First-principles data

Task: estimate the r2SCAN meta-GGA result for an In atom (bonded to 6 O; 3.39 Å from the defect) at interstitial H (charge -1; as a hydroxyl; nearest metals In at 2.5 Å, Zn at 2.6 Å, In at 2.6 Å, Ga at 2.8 Å and Zn at 2.8 Å) in amorphous InGaZnO4 (cooled at 3 K/ps) (remark: not checked against measurements; a learned potential made the glass; it may ionize in a larger cell; metals trap two of the electrons, and in HSE06 such forms are almost never as stable as charge +1; without the cell's charged background, about 0.2 eV higher per unit of positive charge; with the core hole its sign may differ).
Answer: initial-state In 1s core-level shift (CLS) from the mean In binding energy in the defect-free film 0.02 eV and In 1s binding energy shift in the initial-state approximation, relative to the same atom without the defect -0.36 eV

Q: What does r2SCAN meta-GGA give for an In atom (bonded to 6 O; to 5 O without the defect; 2.89 Å from the defect) at interstitial H (charge +1; as a hydroxyl; nearest metals In at 2.4 Å, In at 2.4 Å, In at 2.8 Å, In at 2.9 Å and In at 3.3 Å) in am-In$_{2}$O$_{3}$ (remark: not checked against measurements; a learned potential made the glass; without the cell's charged background, about 0.2 eV higher per unit of positive charge; with the core hole its sign may differ)?
A: The initial-state In 1s core-level shift (CLS) from the mean In binding energy in the defect-free film is 0.01 eV and the In 1s binding energy shift in the initial-state approximation, relative to the same atom without the defect is -0.05 eV.

Task: estimate the r2SCAN meta-GGA result for an In atom (bonded to 4 O; to 6 O without the defect; 2.68 Å from the defect) at an O vacancy (charge +2; the missing O was bonded to 2 In and 1 Ga; nearest metals In at 2.2 Å, Ga at 2.7 Å, Zn at 2.7 Å, In at 2.7 Å and Zn at 3.0 Å) in amorphous 2:1:1 indium-gallium-zinc oxide (remark: not checked against measurements; a learned potential made the glass; without the cell's charged background, about 0.2 eV higher per unit of positive charge; with the core hole its sign may differ).
Answer: initial-state In 1s core-level shift (CLS) from the mean In binding energy in the defect-free film 0.48 eV and In 1s binding energy shift in the initial-state approximation, relative to the same atom without the defect 0.36 eV

Q: What does r2SCAN meta-GGA give for an In atom (bonded to 5 O and 1 H; to 6 O without the defect; 1.81 Å from the defect) at interstitial H (charge -1; as H on metal; nearest metals Zn at 1.7 Å, In at 1.8 Å, In at 2.4 Å, In at 3.1 Å and Zn at 3.6 Å) in amorphous 2:1:2 indium-gallium-zinc oxide (remark: not checked against measurements; a learned potential made the glass; usually not the lowest form at this charge; without the cell's charged background, about 0.2 eV higher per unit of positive charge; with the core hole its sign may differ)?
A: The initial-state In 1s core-level shift (CLS) from the mean In binding energy in the defect-free film is -0.14 eV and the In 1s binding energy shift in the initial-state approximation, relative to the same atom without the defect is 0.25 eV.

Task: estimate the r2SCAN meta-GGA result for an In atom (bonded to 6 O; 3.99 Å from the defect) at an O vacancy holding one H (charge +1; as H on metal; the missing O was bonded to 3 In; nearest metals In at 2.1 Å, In at 2.1 Å, In at 2.1 Å, Ga at 3.5 Å and In at 3.8 Å) in amorphous 3:1:1 indium-gallium-zinc oxide (remark: not checked against measurements; a learned potential made the glass; without the cell's charged background, about 0.2 eV higher per unit of positive charge; with the core hole its sign may differ).
Answer: initial-state In 1s core-level shift (CLS) from the mean In binding energy in the defect-free film 0.30 eV and In 1s binding energy shift in the initial-state approximation, relative to the same atom without the defect 0.22 eV

Q: What does r2SCAN meta-GGA give for an In atom (with a share of the trapped electrons; neighbours O at 2.13, 2.14 and 2.26 Å; nearest metal Zn at 2.57 Å; 2.4 Å from the defect) at interstitial H (charge -1; as a hydroxyl; nearest metals In at 2.4 Å, In at 2.5 Å, Ga at 2.6 Å, Zn at 2.7 Å and Zn at 2.8 Å) in amorphous 3:1:2 indium-gallium-zinc oxide (remark: not checked against measurements; a learned potential made the glass; metals trap two of the electrons, and in HSE06 such forms are almost never as stable as charge +1; without the cell's charged background, about 0.2 eV higher per unit of positive charge; with the core hole its sign may differ)?
A: The initial-state In 1s core-level shift (CLS) from the mean In binding energy in the defect-free film is 0.28 eV and the In 1s binding energy shift in the initial-state approximation, relative to the same atom without the defect is 0.19 eV.

Q: What does r2SCAN meta-GGA give for an In atom (bonded to 4 O; to 5 O without the defect; 2.57 Å from the defect) at an O vacancy holding two H (charge +2; as one H on metal and a hydroxyl; the missing O was bonded to 4 In; nearest metals In at 2.1 Å, In at 2.3 Å, In at 2.6 Å, In at 2.6 Å and In at 3.3 Å) in amorphous In-Ga-Zn oxide (In:Ga:Zn = 4:2:3) (remark: not checked against measurements; a learned potential made the glass; without the cell's charged background, about 0.2 eV higher per unit of positive charge; with the core hole its sign may differ)?
A: The initial-state In 1s core-level shift (CLS) from the mean In binding energy in the defect-free film is 0.22 eV and the In 1s binding energy shift in the initial-state approximation, relative to the same atom without the defect is 0.47 eV.

Q: What does r2SCAN meta-GGA give for an In atom (bonded to 5 O; 2.67 Å from the defect) at an O vacancy (charge +2; the missing O was bonded to 4 In; nearest metals In at 2.3 Å, In at 2.5 Å, In at 2.6 Å, In at 2.7 Å and Zn at 3.2 Å) in amorphous In-Zn-O with In:Zn = 5:1 (remark: not checked against measurements; a learned potential made the glass; without the cell's charged background, about 0.2 eV higher per unit of positive charge; with the core hole its sign may differ)?
A: The initial-state In 1s core-level shift (CLS) from the mean In binding energy in the defect-free film is 0.43 eV and the In 1s binding energy shift in the initial-state approximation, relative to the same atom without the defect is 0.03 eV.

Task: estimate the r2SCAN meta-GGA result for an In atom (with a share of the trapped electrons; neighbours O at 2.18, 2.21, 2.27 and 2.55 Å; nearest metal In at 2.73 Å; 3.71 Å from the defect) at an O vacancy holding one H (charge -1; as H on metal; the missing O was bonded to 3 In and 1 Zn; nearest metals Zn at 1.6 Å, In at 2.1 Å, In at 2.2 Å, In at 3.6 Å and In at 3.7 Å) in amorphous 4:1:1 indium-gallium-zinc oxide (remark: not checked against measurements; a learned potential made the glass; it may ionize in a larger cell; metals trap two of the electrons, and in HSE06 such forms are almost never as stable as charge +1; includes a lasting rearrangement of the glass; without the cell's charged background, about 0.2 eV higher per unit of positive charge; with the core hole its sign may differ).
Answer: initial-state In 1s core-level shift (CLS) from the mean In binding energy in the defect-free film 0.48 eV and In 1s binding energy shift in the initial-state approximation, relative to the same atom without the defect 0.33 eV

Q: What does r2SCAN meta-GGA give for an In atom (neighbours O at 2.10, 2.12, 2.16, 2.19 and 2.35 Å; nearest metal Ga at 2.87 Å; 3.74 Å from the defect) at an O vacancy (charge +2; the missing O was bonded to 2 Ga and 1 Zn; nearest metals Ga at 1.8 Å, Zn at 2.0 Å, Ga at 2.7 Å, Zn at 3.0 Å and Zn at 3.5 Å) in amorphous 1:3:6 indium-gallium-zinc oxide (remark: not checked against measurements; a learned potential made the glass; includes a lasting rearrangement of the glass; without the cell's charged background, about 0.2 eV higher per unit of positive charge; with the core hole its sign may differ)?
A: The initial-state In 1s core-level shift (CLS) from the mean In binding energy in the defect-free film is 0.64 eV and the In 1s binding energy shift in the initial-state approximation, relative to the same atom without the defect is 0.44 eV.

Task: estimate the r2SCAN meta-GGA result for an In atom (bonded to 6 O; 3.02 Å from the defect) at an O vacancy holding two H (charge +2; as one H on metal and a hydroxyl; the missing O was bonded to 1 Ga and 3 Zn; nearest metals Zn at 1.8 Å, Zn at 1.9 Å, Zn at 2.1 Å, Ga at 2.4 Å and In at 3.4 Å) in amorphous 1:2:1 indium-gallium-zinc oxide (remark: not checked against measurements; a learned potential made the glass; without the cell's charged background, about 0.2 eV higher per unit of positive charge; with the core hole its sign may differ).
Answer: initial-state In 1s core-level shift (CLS) from the mean In binding energy in the defect-free film -0.04 eV and In 1s binding energy shift in the initial-state approximation, relative to the same atom without the defect 0.47 eV

Q: What does r2SCAN meta-GGA give for an In atom (bonded to 6 O; 3.47 Å from the defect) at interstitial H (charge +1; as a hydroxyl; nearest metals Ga at 2.4 Å, In at 2.5 Å, Ga at 2.5 Å, In at 2.5 Å and In at 2.6 Å) in amorphous In-Ga-O with In:Ga = 3:1 (remark: not checked against measurements; a learned potential made the glass; the structure isn't a minimum in HSE06; without the cell's charged background, about 0.2 eV higher per unit of positive charge; with the core hole its sign may differ)?
A: The initial-state In 1s core-level shift (CLS) from the mean In binding energy in the defect-free film is 0.37 eV and the In 1s binding energy shift in the initial-state approximation, relative to the same atom without the defect is 0.14 eV.